First-principles data

ScVSi4 in F222 by r²SCAN (remark: doubtful: it includes the strain energy of another functional's geometry) -> formation energy -0.32 eV per atom
ZrSiC₂ in Pmc2₁, no. 26, (010) slab, 6.2 Å film by GGA-PBE -> ionization potential 3.74 eV
MgZn2SeTe2 in Imm2, (010) surface, 6.4 Å film by GGA-PBE (remark: doubtful: it includes the strain energy of another functional's geometry) -> surface energy 0.32 J/m²
hexagonal argentous oxide in P3̄m1, no. 164, neutral V_{O} defect, 27-atom cell by LDA -> density of states within about 0.4 eV of the Fermi level 0.427 states/eV per atom
ordered Ge₀.₂₅Si₀.₇₅ in P3m1, no. 156, Sb_{Si} defect (site 8 of 9), 1 in 27 by GGA-PBEsol -> lattice constant a 3.885 Å, lattice constant c 19.23 Å, mean distance from the doped site to its 4 nearest neighbours 2.611 Å, change in volume per atom 1.623 %
2H-CuAlO2 in P63/mmc, neutral Cu-on-Al antisite, 32-atom cell, from the pure elements by AM05 (remark: doubtful: it includes the strain energy of another functional's geometry) -> formation energy 6.54 eV
TiW in P2₁/m, no. 11, (001) slab, 10.3 Å film by GGA-PBEsol -> density of states within about 0.2 eV of the Fermi level 1.403 states/eV per atom
ordered In₀.₅Al₀.₅P in R3m, no. 160, (112̄0) slab, 6.0 Å film by HSE -> ionization potential 5.94 eV
TiSnGe₄Si₂O₁₆ in Pmm2, no. 25 by SCAN (remark: doubtful: it includes the strain energy of another functional's geometry) -> energy of mixing from SnGe2SiO8 and TiGe2SiO8 in the Pmmn structure 2.811 meV/atom
Ta2PdS6 in C2/m, sheet, 2 layers by PBE+D3(BJ) -> work function 5.54 eV
alpha-potassium hydrogen fluoride, (100) slab, 11.2 Å film by GGA-PBEsol -> ionization potential 8.31 eV
ordered Cd₀.₅Hg₀.₅S in R3m, no. 160, (112̄0) slab, 10.5 Å film by GGA-PBEsol -> ionization potential 5.79 eV
Co₃RhAl₄ in Im3̄m, no. 229, Fe_{Al} defect, 1 in 16 by GGA-PBE -> lattice constant a 5.794 Å, mean distance from the doped site to its 8 nearest neighbours 2.499 Å, change in volume per atom 0.103 %
Ba₂SrTi₃O₉ in P3̄m1, no. 164 by r²SCAN -> mean electron effective mass 0.63 electron masses
B1 zinc(II) oxide, (001) slab, 6.4 Å film by PW91 -> electron affinity 4.31 eV [experiment: ZnO (P63mc): electron affinity 4.35 eV (approximate)]
C40 tantalum digermanide, (0001) slab, 9.0 Å film by BLYP -> density of states within about 0.2 eV of the Fermi level 0.840 states/eV per atom
Sr₃Zr₂RuO₉ in P3̄m1, no. 164 by GGA-PBE -> density of states within about 0.4 eV of the Fermi level 0.199 states/eV per atom, spin polarisation near the Fermi level -75.16 %, largest spin moment on one atom 1.407 μB
SnPtSe₄ in P2/m, no. 10, 2D form, 1 layer by r2SCAN+rVV10 -> mean distance to the nearest neighbour 2.551 Å, height between the outermost atoms 3.010 Å, lattice constant a 3.758 Å, lattice constant b 6.494 Å
Ti3NbB4 in Pm, under -2.4% of biaxial strain in the (010) plane (on the ordered crystal's own axes) by GGA-PBEsol -> density of states within about 0.4 eV of the Fermi level 0.477 states/eV per atom
ordered Al₀.₅In₁.₅O₃ in R3, no. 146 by LDA (remark: doubtful: it includes the strain energy of another functional's geometry) -> energy of mixing from In2O3 and Al2O3 in the R-3c structure 39.04 meV/atom
Zn₂PBr in P3m1, no. 156 by LDA -> volume 22.2 Å³ per atom
FeI2 in P-3m1, sheet, 1 layer by rVV10 -> mean distance to the nearest neighbour 2.851 Å, height between the outermost atoms 3.281 Å, lattice constant a 4.039 Å
In2AlGaSe2Te2, sheet by PW91 -> computed band gap 0.45 eV
D022 NbPd₃, (100) slab, 5.8 Å film by GGA-PBE -> density of states within about 0.2 eV of the Fermi level 0.960 states/eV per atom